Compound, Symmetry, Method, Average of the 12 shortest interatomic distances from the Zr site [Å]
monoclinic ordered Hf0.5Zr0.5, Cm, PBEsol, 3.151
monoclinic ordered ZrSi0.75Ge0.25, P2/m, PBE, 3.022